First-principles data

HISS run on nitrogen substituting for oxygen in amorphous InGaZnO4, at an O site originally bonded to Ga at 1.92 Å, Zn at 1.94 Å, Zn at 1.99 Å, Zn at 2.06 Å (remark: a learned potential made the glass; not checked against measurements, and a related check on crystals missed; one site in one model) finished: V_O filling energy per ½N2 (charge 0 vacant, -1 occupied, εF at the CBM, negative if energy is released) = -1.08 eV, V_O filling energy per ½N2 (charge +2 vacant, -1 occupied, εF at the CBM, negative if energy is released) = -2.23 eV